Calculated properties

With PET-OMat-S (machine-learned potential), we obtain for Cd3 Mg1 S1 Te3 (#160) (remark: without LO-TO splitting) a highest phonon wavenumber at q = 0 (without LO–TO splitting) of 271 cm-1.

Calculations on Cs1 F1 H2 Sr1 (#123) with r2SCAN (remark: without LO-TO splitting) yield a highest phonon wavenumber at q = 0 (without LO–TO splitting) of 1049 cm-1.

Calculations on Ga2 N1 P1 (#123) (+2.4% biaxial strain in the (001) plane, other dimensions held) with HSE06 (remark: without LO-TO splitting) yield a highest phonon wavenumber at q = 0 (without LO–TO splitting) of 385 cm-1.

Calculations on Cu2 Mg1 S1 Se3 Sn1 (#8) with MACE-MPA-0 (machine-learned potential) (remark: without LO-TO splitting) yield a highest phonon wavenumber at q = 0 (without LO–TO splitting) of 293 cm-1.

With PBEsol, we obtain for Ge4 Ir1 Ru1 (#123) (remark: without LO-TO splitting) a highest phonon wavenumber at q = 0 (without LO–TO splitting) of 198 cm-1.

With r2SCAN, we obtain for Cu2 Ni1 Sc3 (#65) (remark: without LO-TO splitting) a highest phonon wavenumber at q = 0 (without LO–TO splitting) of 243 cm-1.

Calculations on Li1 S2 Y1 (#10) with PBEsol (remark: without LO-TO splitting) yield a highest phonon wavenumber at q = 0 (without LO–TO splitting) of 396 cm-1.

Calculations on Ga3 Ge4 Pt4 Ti1 (#215) with r2SCAN (remark: without LO-TO splitting) yield a highest phonon wavenumber at q = 0 (without LO–TO splitting) of 275 cm-1.

Calculations on S3 Si1 Zn1 (#148) with r2SCAN+D3(BJ) (remark: without LO-TO splitting) yield a highest phonon wavenumber at q = 0 (without LO–TO splitting) of 483 cm-1.

Calculations on hexagonal NbB2 (+0.8% biaxial strain in the (10-10) plane) with HSE06 (remark: without LO-TO splitting) yield a highest phonon wavenumber at q = 0 (without LO–TO splitting) of 831 cm-1.

With HSE06, we obtain for Cu7 V1 (#225) (remark: without LO-TO splitting) a highest phonon wavenumber at q = 0 (without LO–TO splitting) of 271 cm-1.

With PBEsol, we obtain for AlB2-type ScB2 (remark: without LO-TO splitting) a highest phonon wavenumber at q = 0 (without LO–TO splitting) of 768 cm-1.